Simulation summary

α-NiS, start: r²SCAN by DFT (r2SCAN) => r²SCAN bandgap before the G₀W₀ correction 0.73 eV
Cs4CoTiO6 (cesium cobalt titanium oxide) (space group Amm2), start: r²SCAN by DFT (r2SCAN) => r²SCAN bandgap before the G₀W₀ correction 1.33 eV
Mn3NbO8 (manganese niobium oxide) (space group P1), start: r²SCAN by DFT (r2SCAN) => r²SCAN bandgap before the G₀W₀ correction 0.54 eV
delafossite CuCrO2, start: r²SCAN by DFT (r2SCAN) => r²SCAN bandgap before the G₀W₀ correction 1.94 eV
R-phase BiFeO3, start: r²SCAN by DFT (r2SCAN) => r²SCAN bandgap before the G₀W₀ correction 1.92 eV
Ni2GeO4 (space group Fd-3m), start: r²SCAN by DFT (r2SCAN) => r²SCAN bandgap before the G₀W₀ correction 2.37 eV